DFT results

Calculations on Mn2PdAu in Fm-3m with DFT (LDA) (remark: not the ground state; without LO-TO splitting) yield a maximum zone-center phonon frequency (no LO-TO splitting) of 203 cm^-1. With optB88-vdW, we obtain for cubic perovskite YAlO3 (remark: without LO-TO splitting) a maximum zone-center phonon frequency (no LO-TO splitting) of 781 cm^-1.